* PrScO3 [Pnma]: r2SCAN crystal density 5.91 g/cm^3, ΔE vs. competing phases -60 meV per atom; vs expt.: density 5.965 g/cm³ (perovskite, from unit-cell volume)
* BeGa2O4 [Pnma]: r2SCAN crystal density 5.59 g/cm^3, ΔE vs. competing phases 7 meV per atom, atomization energy per atom 5.31 eV per atom
* TaSn2 [P6222]: r2SCAN crystal density 11.27 g/cm^3, ΔE vs. competing phases 169 meV per atom, atomization energy per atom 4.69 eV per atom, DOS(EF) 0.57 per eV per atom
* Be10O7N2 [R3m]: r2SCAN crystal density 2.93 g/cm^3, ΔE vs. competing phases 27 meV per atom, atomization energy per atom 6.04 eV per atom
* Hf2Ti2N3Cl2 [P-3m1]: LDA crystal density 8.03 g/cm^3, ΔE vs. competing phases 27 meV per atom, DOS(EF) 0.34 per eV per atom
* KAu11Ga20 [P4mm]: r2SCAN+rVV10 crystal density 9.81 g/cm^3, ΔE vs. competing phases 20 meV per atom, atomization energy per atom 3.45 eV per atom, DOS(EF) 0.27 per eV per atom
* TaVP4 [Pmc21]: r2SCAN crystal density 6.48 g/cm^3, ΔE vs. competing phases 87 meV per atom, atomization energy per atom 4.97 eV per atom, DOS(EF) 0.26 per eV per atom
* TaW2Si6 [C222]: r2SCAN crystal density 9.68 g/cm^3, ΔE vs. competing phases 55 meV per atom, atomization energy per atom 6.07 eV per atom, DOS(EF) 0.21 per eV per atom
* Zr3Zn [Pm-3n]: r2SCAN crystal density 6.82 g/cm^3, ΔE vs. competing phases 36 meV per atom, atomization energy per atom 4.75 eV per atom, DOS(EF) 0.93 per eV per atom
* VO2F [Cmm2]: r2SCAN+U crystal density 3.01 g/cm^3, ΔE vs. competing phases 59 meV per atom
* Rb3Y2ScSe6 [C2/m]: r2SCAN crystal density 4.44 g/cm^3, ΔE vs. competing phases 6 meV per atom, atomization energy per atom 4.44 eV per atom
* Zr5Al2B8 [P-3m1]: r2SCAN crystal density 5.40 g/cm^3, ΔE vs. competing phases 107 meV per atom, atomization energy per atom 6.54 eV per atom, DOS(EF) 0.32 per eV per atom
* Mo2Si2O7 [P21/c]: r2SCAN+U crystal density 4.66 g/cm^3, ΔE vs. competing phases 15 meV per atom
* LaAl3O6 [C2/m]: r2SCAN crystal density 4.45 g/cm^3, ΔE vs. competing phases 89 meV per atom, atomization energy per atom 6.55 eV per atom
* Cs3AsTe4 [Pnma]: r2SCAN+rVV10 crystal density 4.54 g/cm^3, ΔE vs. competing phases 39 meV per atom, atomization energy per atom 2.73 eV per atom
* Fe2CrVO6 [R3]: r2SCAN+U crystal density 5.13 g/cm^3, ΔE vs. competing phases 17 meV per atom